Computed values

harmonic transition-state theory on r²SCAN+rVV10//rev-vdW-DF2 gives the reaction SiH3F* → SiH3* + F* on Ni/Si-terminated NiSi(010) (axes b < a < c) (remark: the same calculation in rev-vdW-DF2 missed its lab check on barriers; a pose with a barely broken bond is lower) a log10 of the reverse rate constant in s⁻¹ at 300 °C, per site at unit coverages of 2.1. harmonic transition-state theory on rev-vdW-DF2 gives the reaction Ru(CH3)Cp(CO)* → Ru(CH3)(Cp)* + CO* on Ru(0001) (remark: this method missed its lab check on barriers; an adsorbate's ring lies on the surface, and has nearly left its metal) a log10 of the reverse rate constant in s⁻¹ at 300 °C, per site at unit coverages of 6.4. harmonic transition-state theory on rev-vdW-DF2 gives the Al(CH₃)₃* → Al(CH₃)₂* + CH₃* step on a mixed Al/Rh-terminated RhAl(110) slab carrying 7.9 co-adsorbed CH₃ per nm² beforehand (1.01 nm² of surface per periodic cell) (remark: this method missed its lab check on clean surfaces' barriers; the barrier may be too high, as the path starts above the reactants' lowest state) a log10 of the reverse rate constant in s⁻¹ at 300 °C, per site at unit coverages of 8.9 and a base-10 logarithm of the reaction probability per incident gas molecule at 300 °C, if not blocked by the layer of -17.0. harmonic transition-state theory on optB88-vdW//rev-vdW-DF2 predicts that HCN_ad → CH_ad + N_ad on the (010) facet of ScSi terminated by both Sc and Si (axis lengths c < a < b) (remark: the same calculation in rev-vdW-DF2 missed its lab check on barriers; a lower minimum than the products' lies just after the saddle) has a log10 of the reverse rate constant in s⁻¹ at 300 °C, per site at unit coverages of 3.3. harmonic transition-state theory on optB88-vdW//rev-vdW-DF2 gives the reaction NH* + O* → OH* + N* on Al/Cu-terminated θ-CuAl2(101) (remark: the same calculation in rev-vdW-DF2 missed its lab check on barriers; the surface itself rearranges; a lower minimum than the products' lies just after the saddle) a log10 of the reverse rate constant in s⁻¹ at 300 °C, per site at unit coverages of 6.9. harmonic transition-state theory on rev-vdW-DF2 gives the SiHCl₃* → SiHCl₂* + Cl* step on NiSi₂(111) with Si termination and 8.7 Cl per nm² preadsorbed (1.15 nm² of surface per periodic cell) (remark: this method missed its lab check on clean surfaces' barriers; the surface itself rearranges; the layer rearranges into a higher form than its reference, and a lower one may exist; an adsorbed state may be short-lived; the barrier may be too high, as the path starts above the reactants' lowest state) a log10 of the reverse rate constant in s⁻¹ at 300 °C, per site at unit coverages of 4.4. harmonic transition-state theory on optB88-vdW//rev-vdW-DF2 predicts that the dissociation of MoCl₅* into MoCl₄* and Cl* on the Si-terminated Mo₃Si(110) surface precovered with 8.9 Si atoms/nm² (1.35 nm² of surface per periodic cell) (remark: the same calculation in rev-vdW-DF2 missed its lab check on clean surfaces' barriers; further bonds break past the saddle) has a log10 of the reverse rate constant in s⁻¹ at 300 °C, per site at unit coverages of 6.5 and a log10 of the reactive sticking probability at 300 °C of 0.0. harmonic transition-state theory on RPBE//rev-vdW-DF2 gives H elimination from adsorbed Si₂H₆ to adsorbed SiH₃SiH₂ on Si-terminated PtSi(011) (lattice axes b < a < c) carrying 17.7 Pt/nm² (1.58 nm² of surface per periodic cell) (remark: a pose with a barely broken bond is lower; an adsorbed state may be short-lived; no saddle, as the path falls straight to the products; may be too fast, as any rise to the separated fragments isn't counted; a reactant or product has no intact minimum) a log10 of the reverse rate constant in s⁻¹ at 300 °C, per site at unit coverages of -0.7. harmonic transition-state theory on r²SCAN+rVV10//rev-vdW-DF2 gives the reaction Mo(PhEt)2* → Mo(cyclo[C(CHCH3)CHCHCHCHCH])(PhEt)* + H* on Mo(110) (PhEt: ethylbenzene) (remark: the same calculation in rev-vdW-DF2 missed its lab check on barriers; an adsorbate's ring lies on the surface, and has nearly left its metal) a log10 of the reverse rate constant in s⁻¹ at 300 °C, per site at unit coverages of -24.1. harmonic transition-state theory on r²SCAN+rVV10//rev-vdW-DF2 predicts that the reaction AlCpCl* → AlCl* + (Cp)* on Al/Ru-terminated RuAl(110) (remark: the same calculation in rev-vdW-DF2 missed its lab check on barriers; the slab's lower magnetic state isn't used) has a log10 of the reverse rate constant in s⁻¹ at 300 °C, per site at unit coverages of 7.5. harmonic transition-state theory on RPBE//rev-vdW-DF2 predicts that the dissociation of adsorbed Zn(C₂H₅)(acac) into adsorbed Zn(acac) and adsorbed C₂H₅ on Co(0001) (acac: acetylacetonate) has a log10 of the reverse rate constant in s⁻¹ at 300 °C, per site at unit coverages of 4.4 and a log10 of the reactive sticking probability at 300 °C of -12.2. harmonic transition-state theory on r²SCAN+rVV10//rev-vdW-DF2 gives the SiH₂I₂* → SiH₂I* + I* step on a CoSi(100) slab with Co/Si termination and 2.6 acac per nm² already adsorbed (1.56 nm² cell, acac: acetylacetonate) (remark: the same calculation in rev-vdW-DF2 missed its lab check on clean surfaces' barriers; the layer rearranges into a higher form than its reference, and a lower one may exist; the slab's lower magnetic state isn't used) a log10 of the reverse rate constant in s⁻¹ at 300 °C, per site at unit coverages of 10.2. harmonic transition-state theory on rev-vdW-DF2 predicts that H elimination from adsorbed Si₂H₆ to adsorbed SiH₃SiH₂ on Si-terminated IrSi(011) (lattice axes b < a < c) carrying 5.1 F/nm² (1.57 nm² of surface per periodic cell) (remark: this method missed its lab check on clean surfaces' barriers; a bond is so stretched that an adsorbate may be little more than its pieces) has a log10 of the reverse rate constant in s⁻¹ at 300 °C, per site at unit coverages of -3.3. harmonic transition-state theory on optB88-vdW//rev-vdW-DF2 predicts that SiH₃CH₃* → SiH₂CH₃* + H* on Br-precovered, Si-terminated NbSi₂(101̄2) (6.5 Br/nm²) (1.53 nm² of surface per periodic cell) (remark: the same calculation in rev-vdW-DF2 missed its lab check on clean surfaces' barriers; the surface itself rearranges) has a log10 of the reverse rate constant in s⁻¹ at 300 °C, per site at unit coverages of 6.7 and a base-10 logarithm of the reaction probability per incident gas molecule at 300 °C, if not blocked by the layer of -8.1. harmonic transition-state theory on optB88-vdW//rev-vdW-DF2 gives N₂O* → NO* + N* on acac-precovered Ir(111) (3.1 acac/nm²) (1.61 nm² cell, acac: acetylacetonate) (remark: the same calculation in rev-vdW-DF2 missed its lab check on clean surfaces' barriers; the layer rearranges into a lower form than its reference; the layer has a lower arrangement that the search missed; the barrier may be far too high, as the path may not begin at the reactant's lowest pose; the search may have missed a lower arrangement of the layer) a log10 of the reverse rate constant in s⁻¹ at 300 °C, per site at unit coverages of 0.0. harmonic transition-state theory on r²SCAN+rVV10//rev-vdW-DF2 predicts that the reaction AlBr2* → AlBr* + Br* on W(110) (remark: the same calculation in rev-vdW-DF2 missed its lab check on barriers) has a log10 of the reverse rate constant in s⁻¹ at 300 °C, per site at unit coverages of 8.8. harmonic transition-state theory on optB88-vdW//rev-vdW-DF2 gives Co(CO)₂(NO)* → Co(CO)(NO)* + CO* on Al/Co-terminated CoAl(110) (remark: the same calculation in rev-vdW-DF2 missed its lab check on barriers; a ligand is bound by another atom than usual) a log10 of the reverse rate constant in s⁻¹ at 300 °C, per site at unit coverages of 7.1. harmonic transition-state theory on optB88-vdW//rev-vdW-DF2 predicts that CpRh(COD)* -> (COD)Rh(cyclo[CCHCHCHCH])* + H* on rhodium(100) (cod: 1,5-cyclooctadiene) (remark: the same calculation in rev-vdW-DF2 missed its lab check on barriers; an adsorbate's ring lies on the surface, and has nearly left its metal) has a log10 of the reverse rate constant in s⁻¹ at 300 °C, per site at unit coverages of -13.5. harmonic transition-state theory on RPBE//rev-vdW-DF2 gives the reaction Al(CH3CH(CH2)CH3)3* + ZrCpCl3* → Al(CH3CH(CH2)CH3)3Cl* + ZrCpCl2* on Al-terminated D023-ZrAl3(110) (remark: only an estimate, as no saddle converged; a reactant or product has no intact minimum) a log10 of the reverse rate constant in s⁻¹ at 300 °C, per site at unit coverages of 3.1. harmonic transition-state theory on optB88-vdW//rev-vdW-DF2 predicts that Si₃H₈* → SiH₃SiH₂SiH₂* + H* on I-precovered, Si-terminated tetragonal MoSi₂(112) (5.6 I/nm²) (1.24 nm² of surface per periodic cell) (remark: the same calculation in rev-vdW-DF2 missed its lab check on clean surfaces' barriers; the surface itself rearranges; the layer rearranges into a higher form than its reference, and a lower one may exist; the barrier may be far too high, as the path may not begin at the reactant's lowest pose; the search may have missed a lower arrangement of the layer) has a log10 of the reverse rate constant in s⁻¹ at 300 °C, per site at unit coverages of 3.7. harmonic transition-state theory on r²SCAN+rVV10//rev-vdW-DF2 predicts that Al(dmap)I2(ads) → AlI₂(ads) + dmap(ads) on Al-terminated NiAl(100) (dmap: 1-dimethylamino-2-propoxide) (remark: the same calculation in rev-vdW-DF2 missed its lab check on barriers; an adsorbate has partly split; close to its periodic image, so may depend on the cell's size) has a log10 of the reverse rate constant in s⁻¹ at 300 °C, per site at unit coverages of 7.0. harmonic transition-state theory on RPBE//rev-vdW-DF2 predicts that the surface step SiH₃CH₃* → SiH₂CH₃* + H* on the Si-terminated (011) facet of MnP-structured RhSi (axis convention b < a < c) at 12.6 Si/nm² precoverage (1.58 nm² of surface per periodic cell) (remark: the search may have missed a lower arrangement of the layer) has a log10 of the reverse rate constant in s⁻¹ at 300 °C, per site at unit coverages of 0.4 and a log10 of the reactive sticking probability at 300 °C of -10.6. harmonic transition-state theory on optB88-vdW//rev-vdW-DF2 gives the reaction Ni(Cp)* → Ni(cyclo[CCHCHCHCH])* + H* on Ni(111) (remark: the same calculation in rev-vdW-DF2 missed its lab check on barriers; an adsorbate's ring lies on the surface, and has nearly left its metal; the barrier may be too low, as DFT didn't follow the whole path) a log10 of the reverse rate constant in s⁻¹ at 300 °C, per site at unit coverages of 8.3. harmonic transition-state theory on rev-vdW-DF2 predicts that bond scission in Mo(NH₃)P(PF₃)* to give MoP(PF₃)* and NH₃* on a β-Mo₂N(001) slab terminated by Mo and N atoms (remark: this method missed its lab check on barriers; the program warned about an electronic state) has a log10 of the reverse rate constant in s⁻¹ at 300 °C, per site at unit coverages of 7.8. harmonic transition-state theory on RPBE//rev-vdW-DF2 predicts that the reaction Al(dmap)(CH3)2* → Al(CH3)2* + dmap* on Cu(111) (dmap: 1-dimethylamino-2-propoxide) (remark: DFT didn't follow the whole path) has a log10 of the reverse rate constant in s⁻¹ at 300 °C, per site at unit coverages of 8.5 and a log10 of the reactive sticking probability at 300 °C of -22.8. harmonic transition-state theory on RPBE//rev-vdW-DF2 predicts that the reaction SiCl3OC(CH3)(CHC(CH3)(O))* → SiCl2OC(CH3)(CHC(CH3)(O))* + Cl* on Co/Si-terminated CoSi2(110) (remark: DFT didn't follow the whole path) has a log10 of the reverse rate constant in s⁻¹ at 300 °C, per site at unit coverages of 0.1 and a log10 of the reactive sticking probability at 300 °C of -15.8. harmonic transition-state theory on optB88-vdW//rev-vdW-DF2 predicts that the reaction CO* → C* + O* on Ru/Si-terminated CsCl-type RuSi(110) precovered with 14.4 Si per nm² (0.97 nm² of surface per periodic cell) (remark: the same calculation in rev-vdW-DF2 missed its lab check on clean surfaces' barriers; the surface itself rearranges) has a log10 of the reverse rate constant in s⁻¹ at 300 °C, per site at unit coverages of -15.6 and a log10 of the reactive sticking probability at 300 °C of -7.8. harmonic transition-state theory on optB88-vdW//rev-vdW-DF2 gives the reaction step from Zn(C₂H₅)* and PtF₆* to Zn(C₂H₅)F* and PtF₅* on the Pt(111) facet (remark: the same calculation in rev-vdW-DF2 missed its lab check on barriers; the path may rise further; only an estimate, as no saddle converged; further bonds break past the saddle) a log10 of the reverse rate constant in s⁻¹ at 300 °C, per site at unit coverages of 7.1. harmonic transition-state theory on r²SCAN+rVV10//rev-vdW-DF2 predicts that the reaction WO2Cl2* + Si* → WO2Cl* + SiCl* on Si-terminated tetragonal WSi2(112) precovered with 12.9 O per nm² (1.24 nm² of surface per periodic cell) (remark: the same calculation in rev-vdW-DF2 missed its lab check on clean surfaces' barriers; the surface itself rearranges; the layer rearranges into a higher form than its reference, and a lower one may exist; an adsorbed state may be short-lived; the barrier may be far too high, as the path may not begin at the reactant's lowest pose; may include a further rebuilding of the surface; only an estimate, as no saddle converged) has a log10 of the reverse rate constant in s⁻¹ at 300 °C, per site at unit coverages of -27.3.